[DFT-PBEsol] Sr-doped wurtzite ZnO with Sr on 8.33% of cation sites, no applied stress, one SQS realization with cell contents Zn44Sr4O48, uniformly poled (one domain) (remark: the same calculation in r2SCAN+rVV10 missed its lab check): piezo coefficient d33 = 15.0 pm/V, piezo coefficient d31 = -7.3 pm/V, piezo coefficient d15 = -14.2 pm/V, d33,f (clamped film, along c) = 6.91 pm/V
[DFT (r2SCAN)] polar orthorhombic (Pca21) ZrO2 with La on 3.12% of the cation sites and Cl on 1.56% of the anion sites, stress-free, one quasi-random Zr31LaO63Cl cell, single domain, axis 1 the long one and 3 along the polarization as counted from fluorite (remark: not checked against measurements): piezo coefficient d33 = -2.0 pm/V, piezo coefficient d31 = -4.9 pm/V, piezo coefficient d32 = -3.0 pm/V, piezo coefficient d15 = -4.6 pm/V, piezo coefficient d24 = 8.0 pm/V, d33,f (clamped film, along c) = -4.19 pm/V
[DFT (LDA)] La-doped wurtzite Al0.83Sc0.17N with La on 4.17% of cation sites, no applied stress, one SQS realization with cell contents Al38Sc8La2N48, uniformly poled (one domain) (remark: the same calculation in r2SCAN+rVV10 missed its lab check): piezo coefficient d33 = 12.3 pm/V, piezo coefficient d31 = -4.9 pm/V, piezo coefficient d15 = -4.7 pm/V, d33,f (clamped film, along c) = 7.59 pm/V
[DFT (LDA)] wurtzite-phase AlN in which phosphorus occupies 8.33% of the anion positions, Al48P4N44 supercell, zero stress, monodomain (remark: the same calculation in r2SCAN+rVV10 missed its lab check): piezo coefficient d33 = 6.1 pm/V, piezo coefficient d31 = -2.4 pm/V, piezo coefficient d15 = -3.2 pm/V, d33,f (clamped film, along c) = 4.76 pm/V
[hybrid DFT (HSE06)] polar orthorhombic (Pca21) ZrO2 with La on 3.12% of the cation sites, Gd on 3.12% of the cation sites and compensating vacancies on 1.56% of the O sites, stress-free, one quasi-random Zr30LaGdO63 cell, single domain, axis 1 the long one and 3 along the polarization as counted from fluorite (remark: not checked against measurements): piezo coefficient d33 = -1.9 pm/V, piezo coefficient d31 = -3.7 pm/V, piezo coefficient d32 = -3.2 pm/V, piezo coefficient d15 = -4.2 pm/V, piezo coefficient d24 = 7.2 pm/V, d33,f (clamped film, along c) = -3.94 pm/V
[DFT (LDA)] Er-doped wurtzite AlN with Er on 50% of cation sites, no applied stress, one SQS realization with cell contents Al24Er24N48, uniformly poled (one domain) (remark: the same calculation in r2SCAN+rVV10 missed its lab check): piezo coefficient d33 = 42.0 pm/V, piezo coefficient d31 = -16.8 pm/V, piezo coefficient d15 = -2.9 pm/V, d33,f (clamped film, along c) = 17.02 pm/V
[DFT-PBEsol] wurtzite Al0.75Sc0.25N co-doped with Zn (4.17% of cation sites) and Hf (4.17% of cation sites), no applied stress, one SQS realization with cell contents Al32Sc12Hf2Zn2N48, uniformly poled (one domain) (remark: the same calculation in r2SCAN+rVV10 missed its lab check): piezo coefficient d33 = 22.4 pm/V, piezo coefficient d31 = -8.2 pm/V, piezo coefficient d15 = -3.2 pm/V, d33,f (clamped film, along c) = 12.03 pm/V
[r2SCAN+rVV10] polar orthorhombic (Pca21) ZrO2 with Pr on 6.25% of the cation sites and compensating vacancies on 1.56% of the O sites, stress-free, one quasi-random Zr30Pr2O63 cell, single domain, axis 1 the long one and 3 along the polarization as counted from fluorite (remark: not checked against measurements): piezo coefficient d33 = -3.2 pm/V, piezo coefficient d31 = -2.2 pm/V, piezo coefficient d32 = -3.6 pm/V, piezo coefficient d15 = -3.4 pm/V, piezo coefficient d24 = 8.5 pm/V, d33,f (clamped film, along c) = -5.05 pm/V
[DFT (LDA)] polar orthorhombic (Pca21) HfO2 with Ca on 3.12% of the cation sites and compensating vacancies on 1.56% of the O sites, 0 GPa, Hf31CaO63 quasirandom supercell, single configuration, single domain, 1-axis on the long axis, 3-axis on the polarization vector as defined from cubic fluorite (remark: not checked against measurements): piezo coefficient d33 = -2.4 pm/V, piezo coefficient d31 = -0.9 pm/V, piezo coefficient d32 = -2.2 pm/V, piezo coefficient d15 = -1.4 pm/V, piezo coefficient d24 = 7.2 pm/V, d33,f (clamped film, along c) = -3.44 pm/V
[DFT-PBEsol] wurtzite AlN co-doped with Zn (4.17% of cation sites) and V (2.08% of cation sites), no applied stress, one SQS realization with cell contents Al45Zn2VN48, uniformly poled (one domain) (remark: the same calculation in r2SCAN+rVV10 missed its lab check): piezo coefficient d33 = 6.4 pm/V, piezo coefficient d31 = -2.6 pm/V, piezo coefficient d15 = -3.0 pm/V, d33,f (clamped film, along c) = 4.68 pm/V
[DFT (LDA)] Gd-doped wurtzite Al0.83Sc0.17N with Gd on 2.08% of cation sites, no applied stress, one SQS realization with cell contents Al39Sc8GdN48, uniformly poled (one domain) (remark: the same calculation in r2SCAN+rVV10 missed its lab check): piezo coefficient d33 = 13.1 pm/V, piezo coefficient d31 = -5.1 pm/V, piezo coefficient d15 = -3.5 pm/V, d33,f (clamped film, along c) = 8.01 pm/V
[DFT-PBEsol] wurtzite Al0.67Sc0.33N co-doped with Zn (8.33% of cation sites) and Si (8.33% of cation sites), no applied stress, one SQS realization with cell contents Al24Sc16Si4Zn4N48, uniformly poled (one domain) (remark: the same calculation in r2SCAN+rVV10 missed its lab check): piezo coefficient d33 = 29.6 pm/V, piezo coefficient d31 = -10.7 pm/V, piezo coefficient d15 = -3.2 pm/V, d33,f (clamped film, along c) = 14.59 pm/V
[DFT (LDA)] polar orthorhombic (Pca21) HfO2 with Mn on 6.25% of the cation sites and compensating vacancies on 3.12% of the O sites, 0 GPa, Hf30Mn2O62 quasirandom supercell, single configuration, single domain, 1-axis on the long axis, 3-axis on the polarization vector as defined from cubic fluorite (remark: not checked against measurements): piezo coefficient d33 = -2.1 pm/V, piezo coefficient d31 = -1.3 pm/V, piezo coefficient d32 = -2.2 pm/V, piezo coefficient d15 = -1.6 pm/V, piezo coefficient d24 = 7.4 pm/V, d33,f (clamped film, along c) = -3.34 pm/V
[hybrid DFT (HSE06)] In-doped wurtzite GaN with In on 16.7% of cation sites, no applied stress, one SQS realization with cell contents Ga40In8N48, uniformly poled (one domain) (remark: the same calculation in r2SCAN+rVV10 missed its lab check): piezo coefficient d33 = 3.2 pm/V, piezo coefficient d31 = -1.7 pm/V, piezo coefficient d15 = -3.5 pm/V, d33,f (clamped film, along c) = 2.35 pm/V
[hybrid DFT (HSE06)] wurtzite Zn0.67Mg0.33O doped with Ce (4.17% of cation sites), charge-compensated by cation vacancies (4.17% of cation sites), no applied stress, one SQS realization with cell contents Zn28Mg16Ce2O48, uniformly poled (one domain) (remark: the same calculation in r2SCAN+rVV10 missed its lab check): piezo coefficient d33 = 17.5 pm/V, piezo coefficient d31 = -6.9 pm/V, piezo coefficient d15 = -7.2 pm/V, d33,f (clamped film, along c) = 9.46 pm/V
[r2SCAN+rVV10] vacancy-compensated 12.5 cation% Y-doped HfO2 in the polar Pca21 structure (3.12% of O sites vacant, layer-by-layer dopant filling of adjoining cation planes stacked along a), zero stress, Hf28Y4O62 supercell, single domain, axis 1 ∥ long axis, axis 3 ∥ P (fluorite reference) (remark: not checked against measurements): piezo coefficient d33 = -2.3 pm/V, piezo coefficient d31 = 0.4 pm/V, piezo coefficient d32 = -2.8 pm/V, piezo coefficient d15 = -0.3 pm/V, piezo coefficient d24 = 9.9 pm/V, d33,f (clamped film, along c) = -3.05 pm/V
[DFT (LDA)] wurtzite Zn0.67Mg0.33O doped with Zr (2.08% of cation sites), charge-compensated by cation vacancies (2.08% of cation sites), no applied stress, one SQS realization with cell contents Zn30Mg16ZrO48, uniformly poled (one domain) (remark: the same calculation in r2SCAN+rVV10 missed its lab check): piezo coefficient d33 = 30.6 pm/V, piezo coefficient d31 = -12.1 pm/V, piezo coefficient d15 = -10.2 pm/V, d33,f (clamped film, along c) = 12.69 pm/V
[r2SCAN+rVV10] Cr-doped wurtzite AlN with Cr on 4.17% of cation sites, no applied stress, one SQS realization with cell contents Al46Cr2N48, uniformly poled (one domain) (remark: this method missed its lab check): piezo coefficient d33 = 6.1 pm/V, piezo coefficient d31 = -2.4 pm/V, piezo coefficient d15 = -2.2 pm/V, d33,f (clamped film, along c) = 4.55 pm/V
[DFT (r2SCAN)] Hf,C-codoped wurtzite AlN with 4.17% of the cation sites occupied by Hf and 4.17% of the anion sites by C, no applied stress, one SQS realization with cell contents Al46Hf2C2N46, uniformly poled (one domain) (remark: the same calculation in r2SCAN+rVV10 missed its lab check): piezo coefficient d33 = 7.1 pm/V, piezo coefficient d31 = -2.7 pm/V, piezo coefficient d15 = -2.1 pm/V, d33,f (clamped film, along c) = 5.45 pm/V
[DFT-PBEsol] La-doped polar orthorhombic ZrO2 (Pca2₁) with La on 12.5% of cation sites, compensating vacancies on 3.12% of O sites, and the dopants filling adjacent cation planes normal to b in turn, zero stress, Zr28La4O62 supercell, single domain, axis 1 ∥ long axis, axis 3 ∥ P (fluorite reference) (remark: not checked against measurements; linear only in small strains; functionals disagree widely): piezo coefficient d33 = -2.2 pm/V, d33,f (clamped film, along c) = -3.18 pm/V
[r2SCAN+rVV10] wurtzite GaN co-doped with Zn (33.3% of cation sites) and Ta (16.7% of cation sites), no applied stress, one SQS realization with cell contents Ga24Zn16Ta8N48, uniformly poled (one domain) (remark: this method missed its lab check): piezo coefficient d33 = 8.2 pm/V, piezo coefficient d31 = -3.1 pm/V, piezo coefficient d15 = -2.7 pm/V, d33,f (clamped film, along c) = 5.59 pm/V
[hybrid DFT (HSE06)] polar orthorhombic (Pca21) HfO2 with Pb on 9.38% of the cation sites and compensating vacancies on 4.69% of the O sites, 0 GPa, Hf29Pb3O61 quasirandom supercell, single configuration, single domain, 1-axis on the long axis, 3-axis on the polarization vector as defined from cubic fluorite (remark: not checked against measurements): piezo coefficient d33 = -1.9 pm/V, piezo coefficient d31 = -6.7 pm/V, piezo coefficient d32 = -3.7 pm/V, piezo coefficient d15 = -7.7 pm/V, piezo coefficient d24 = 4.5 pm/V, d33,f (clamped film, along c) = -4.38 pm/V
[r2SCAN+rVV10] wurtzite GaN with Sc on 37.5% of the cation sites, stress-free, one quasi-random Ga30Sc18N48 cell, single domain (remark: this method missed its lab check): piezo coefficient d33 = 15.7 pm/V, piezo coefficient d31 = -6.1 pm/V, piezo coefficient d15 = -3.3 pm/V, d33,f (clamped film, along c) = 8.51 pm/V
[r2SCAN+rVV10] Ca-doped wurtzite Zn0.67Mg0.33O with Ca on 4.17% of cation sites, no applied stress, one SQS realization with cell contents Zn30Mg16Ca2O48, uniformly poled (one domain) (remark: this method missed its lab check): piezo coefficient d33 = 19.2 pm/V, piezo coefficient d31 = -8.5 pm/V, piezo coefficient d15 = -11.2 pm/V, d33,f (clamped film, along c) = 8.78 pm/V